Simulation summary

Within r2SCAN+rVV10, CaMg2P2 (space group P-3m1) is found to have a theoretical band gap of 1.72 eV.